ωB97M-V//ωB97X-D3(BJ) run on gaseous Se(iPr), name: isopropylselenium finished: Se(4p) character of the attached electron's orbital at the anion's equilibrium geometry = 95 %, RMS radius of the excess-electron orbital in the relaxed anion = 1.6 angstrom
ωB97M-V//ωB97X-D3(BJ) run on gaseous SeCl(SMe), name: chloro(methanethiolato)selenium finished: Se(4p) character of the attached electron's orbital at the anion's equilibrium geometry = 62 %, S(3p) character of the attached electron's orbital at the anion's equilibrium geometry = 20 %, Cl(3p) character of the attached electron's orbital at the anion's equilibrium geometry = 14 %, RMS radius of the excess-electron orbital in the relaxed anion = 2.0 angstrom
ωB97M-V//ωB97X-D3(BJ) run on gaseous SeMe(NCO), name: (isocyanato)(methyl)selenium finished: Se(4p) character of the attached electron's orbital at the anion's equilibrium geometry = 82 %, N(2p) character of the attached electron's orbital at the anion's equilibrium geometry = 7 %, RMS radius of the excess-electron orbital in the relaxed anion = 1.8 angstrom
ωB97M-V//ωB97X-D3(BJ) run on gaseous SeMe(SMe), name: (methanethiolato)(methyl)selenium finished: Se(4p) character of the attached electron's orbital at the anion's equilibrium geometry = 50 %, S(3p) character of the attached electron's orbital at the anion's equilibrium geometry = 43 %, RMS radius of the excess-electron orbital in the relaxed anion = 2.2 angstrom
ωB97M-V//ωB97X-D3(BJ) run on gaseous SeI, name: selenium monoiodide finished: Se(4p) character of the attached electron's orbital at the anion's equilibrium geometry = 87 %, I(5p) character of the attached electron's orbital at the anion's equilibrium geometry = 12 %, RMS radius of the excess-electron orbital in the relaxed anion = 1.8 angstrom
ωB97M-V//ωB97X-D3(BJ) run on gaseous Se(vinyl)Cl, name: chloro(vinyl)selenium finished: Se(4p) character of the attached electron's orbital at the anion's equilibrium geometry = 64 %, Cl(3p) character of the attached electron's orbital at the anion's equilibrium geometry = 30 %, RMS radius of the excess-electron orbital in the relaxed anion = 2.0 angstrom
ωB97M-V//ωB97X-D3(BJ) run on gaseous SeF3, name: selenium trifluoride finished: Se(4p) character of the attached electron's orbital at the anion's equilibrium geometry = 77 %, F(2p) character of the attached electron's orbital at the anion's equilibrium geometry = 22 %, RMS radius of the excess-electron orbital in the relaxed anion = 1.5 angstrom
ωB97M-V//ωB97X-D3(BJ) run on gaseous Se(NMe2), name: (dimethylamido)selenium finished: Se(4p) character of the attached electron's orbital at the anion's equilibrium geometry = 80 %, N(2p) character of the attached electron's orbital at the anion's equilibrium geometry = 13 %, RMS radius of the excess-electron orbital in the relaxed anion = 1.8 angstrom
ωB97M-V//ωB97X-D3(BJ) run on gaseous SeOF, name: fluorooxoselenium finished: Se(4p) character of the attached electron's orbital at the anion's equilibrium geometry = 54 %, O(2p) character of the attached electron's orbital at the anion's equilibrium geometry = 40 %, RMS radius of the excess-electron orbital in the relaxed anion = 1.6 angstrom